Rb2(O2)Br2 [P-3m1] was studied in r2SCAN+rVV10, where its mean Rb Bader volume equals 29.2 Å^3, its mean Br Bader volume equals 45.9 Å^3 and its mean O Bader volume equals 16.8 Å^3.